Calculated properties

* monoclinic BaWP3 (barium tungsten phosphide) in C2/m: r²SCAN D(E) averaged from about 0.2 eV below to about 0.2 eV above EF 0.325 states/eV per atom
* rhombohedral Al6TeO12 in R-3: SOGGA11 me* 0.56 m0
* Ru3Co3Ni in I4mm, -4.5% biaxial strain in the (001) plane, other dimensions held: GGA-PBEsol (remark: doubtful: the cells may be in different spin or electronic states, so their differences needn't come from the stated change) DOS spin polarization near EF 3.72 %, highest spin magnetic moment among all atomic sites 0.625 μB
* TaMnNi6 in P4/mmm: rVV10 (remark: without LO-TO splitting) highest-frequency Γ mode without LO–TO splitting 262 1/cm
* rhombohedral perovskite BiAlO3, uniaxially strained by +2.4% along [11-20], zero transverse strain: r²SCAN theoretical minimum direct energy gap 3.384 eV
* rhombohedral Ga5In2P4Sb3 in R3m: MACE-MPA-0 (machine-learned potential) volume per atom 26.1 Å3/atom
* monoclinic SnV2S2Se4 in C2/m: r2SCAN+D3(BJ) D(E) averaged from about 0.2 eV below to about 0.2 eV above EF 0.407 states/eV per atom
* monoclinic Pt2Co2GeSi3 in Pm, [001]–[010] shear strain: +1.8%: optB88-vdW D(E) averaged from about 0.2 eV below to about 0.2 eV above EF 0.244 states/eV per atom, elastic strain energy 1.423 meV/atom, shear stress 1.790 GPa
* hexagonal intermetallic AuNi2Sn3 in P63/mmc: SevenNet-0 (machine-learned potential) GH 22.92 GPa, polycrystalline Young's modulus (Hill) 63.65 GPa, elastic stiffness constant C11 111.7 GPa, elastic stiffness constant C12 82.45 GPa, elastic stiffness constant C13 81.10 GPa, elastic stiffness constant C33 153.8 GPa
* trigonal LiCrS2 (lithium chromium sulfide) in P-3m1, constrained to the LiCrSe2 lattice: GGA-PBEsol magnetic moment 0.75 μB per atom
* hexagonal ZrNi2Sb (zirconium nickel antimonide) in P63/mmc: r²SCAN bulk modulus K 159 GPa
* cubic Sr2LuFeO6 (strontium lutetium iron oxide) in Fm-3m, +2% biaxial strain parallel to (001): GGA-PBEsol (remark: not the ground state) magnetic moment 0.30 μB per atom
* Sr5Mn5O13 in P4/m: r2SCAN+rVV10 (remark: not the ground state) magnetic moment 0.83 μB per atom
* orthorhombic intermetallic MnRhBi3 in Cmmm: MACE-MPA-0 (machine-learned potential) volume per atom 25.8 Å3/atom
* tetragonal Mg5CrNi2O8 (magnesium chromium nickel oxide) in P4/mmm: PBEsol+DMFT largest lasting magnetic moment of any d shell in the paramagnetic regime 3.855 μB, maximum short-time (τ = 0) d-shell moment 3.921 μB
* trigonal intermetallic Pt2PdFe3 in P3m1: GGA-PBEsol magnetic moment 1.57 μB per atom